Calculations on 1T-zirconium disulfide with r2SCAN yield a band gap's slope at 300 K (by vibrations at a fixed lattice) of -0.13 meV/K, a band gap's zero point shift (by vibrations at a fixed lattice) of -120 meV and a band gap's shift at 300 K (by vibrations at a fixed lattice) of -128 meV.
With r2SCAN, we obtain for GaV<sub>2</sub>C MAX phase a mean phonon frequency (V) of 286 cm-1, a mean phonon frequency (Ga) of 156 cm-1 and a mean phonon frequency (C) of 645 cm-1.
With r²SCAN+rVV10, we obtain for monoclinic SnCdCu<sub>2</sub>Te<sub>3</sub>S (#8) (for T = 300 K) a lattice thermal conductivity of 4.0 W/(m K), an isotopically pure lattice thermal conductivity of 4.0 W/(m K), a lattice thermal conductivity in 100 nm grains of 2.0 W/(m K), a lattice thermal diffusivity of 2.7 mm²/s, an isochoric heat capacity of 1.45 MJ/(m³ K) and a heat capacity weighted anharmonic linewidth percent of frequency of 2.1.
With r2SCAN, we obtain for cubic Be<sub>2</sub>C (beryllium carbide) (#225) an energy above hull of 0.0 meV/atom, a cohesive energy of 5.36 eV/atom and a density of 2.47 g/cm³. In experiments on it, the cohesive energy is 5.12 eV per atom (cubic, atomization energy from thermochemical data at 298 K) and the density is 2.44 g/cm³ (ceramic, true specific gravity).
With r2SCAN, we obtain for the potassium terbium copper sulfide KTb2CuS4 (Cmcm) (temperature: 600 K) a median free path (heat carriers) of 16 nm, a median speed (heat carriers) of 2.2 km/s and a median lifetime (heat carriers) of 7.3 ps.
With HSE06, we obtain for the Ba 3d5/2 core level of tetragonal Ti<sub>3</sub>ZrBa<sub>4</sub>O<sub>12</sub> (#107) a binding energy from the valence band top of 772.76 eV.
With r2SCAN, we obtain for orthorhombic Y<sub>3</sub>ONTe<sub>2</sub> (#62) (for T = 600 K) a lattice thermal conductivity (a) of 0.79 W/(m K), a lattice thermal conductivity (b) of 2.5 W/(m K) and a lattice thermal conductivity (c) of 1.1 W/(m K).
Calculations on electrons in Cd4SeS3 (R3m) with r²SCAN + SOC yield a Seebeck coefficient at 900 K (doping 1e+18 per cm³) of -395 μV/K, a Seebeck coefficient at 900 K (doping 1e+19 per cm³) of -208 μV/K and a Seebeck coefficient at 900 K (doping 1e+20 per cm³) of -75 μV/K.